Simulation summary

Formula; Space group; Case; Functional; Remark; Isotropic component of the boron-11 hyperfine interaction [MHz]; Axial part b of the boron-11 hyperfine tensor (where A∥ = a + 2b) [MHz]
h-boron nitride; P63/mmc; N on the B site, at the measured lattice, charge +1, spin 1/2, about D3h symmetry, nucleus: B with 3 N at 1.44 to 1.45 Å, 4.41 Å from the atom with the most spin, mean of 6 alike; r2SCAN on HSE06 geometries; in a test radical the isotropic part was over 25% off the all-electron value; 0.04; 0.26